Simulation summary

Ag3RhCl6 [R3] | an optimally tuned hybrid (PBE-based) | tuned share of exact exchange at short range: 37.1 % | spread of the Wannier function that it's tuned on: 1.33 Å²
TON-framework SiO2 containing 9 –CF2– bridges | r2SCAN-D4 | density: 2.35 g/cm³
CsPt2Si [R-3m], (0001) surface | GGA-PBE | work function: 1.14 eV
Mo5GeB2(001) surface [I4/mcm] | r2SCAN+rVV10 | surface energy: 2.76 J/m2
LuTa7Ru2(001) surface [P4/mmm], same facet, different termination | r²SCAN | work function: 2.55 eV
AlGaN of 86% aluminum composition grown at 750 °C and Δμ(N) = −1 eV with 10^19 silicon atoms per cm³ | VASP (PBEsol, Makov-Payne) | log10 of the free electrons per cm³: 17.56 | log10 of the fixed negative charges per cm³: 17.73 | supersaturation of the donor: 0.390 eV
LiCu4Cl5 [I-4] | r2SCAN+rVV10 | volume: 19.0 Å³/atom
indium oxide fluoride(110) surface [Fddd], same facet, different termination | r²SCAN (remark: may be polar) | surface energy: 1.27 J/m2